CrGeMnO6 (P42nm), double counting: following, kelvin: 600 by PBEsol+DMFT at 600 K with no U on the anions -> magnetic-ion share of the DMFT DOS at the gap edge where that share is smaller (0 if gapless or if a wide band sets the gap) 0.0 %
spinel Ni3O4, double counting: following, kelvin: 600 by PBEsol+DMFT at 600 K -> magnetic-ion share of the DMFT DOS at the gap edge where that share is smaller (0 if gapless or if a wide band sets the gap) 27 %
Co9H4Ni7 (R3m), u: 6.9, double counting: fixed, kelvin: 600 by PBEsol+DMFT at 600 K with U = 6.9 eV and a fixed double counting -> magnetic-ion share of the DMFT DOS at the gap edge where that share is smaller (0 if gapless or if a wide band sets the gap) 0.0 %
2H-barium cobaltite, u: 10.5, double counting: following, kelvin: 600 by PBEsol+DMFT at 600 K with U = 10.5 eV -> magnetic-ion share of the DMFT DOS at the gap edge where that share is smaller (0 if gapless or if a wide band sets the gap) 0.0 %
CoNi5Rh (Cm), double counting: fixed, kelvin: 600 by PBEsol+DMFT at 600 K with a fixed double counting -> magnetic-ion share of the DMFT DOS at the gap edge where that share is smaller (0 if gapless or if a wide band sets the gap) 0.0 %
O5Ti4 (I4/m), double counting: fixed, kelvin: 600 by PBEsol+DMFT at 600 K with a fixed double counting -> magnetic-ion share of the DMFT DOS at the gap edge where that share is smaller (0 if gapless or if a wide band sets the gap) 0.0 %
Heusler Co2GaMn, double counting: fixed, kelvin: 600 by PBEsol+DMFT at 600 K with a fixed double counting -> magnetic-ion share of the DMFT DOS at the gap edge where that share is smaller (0 if gapless or if a wide band sets the gap) 0.0 %
ZrMn4As2 (P42/mnm), double counting: fixed, kelvin: 600 by PBEsol+DMFT at 600 K with a fixed double counting -> magnetic-ion share of the DMFT DOS at the gap edge where that share is smaller (0 if gapless or if a wide band sets the gap) 0.0 %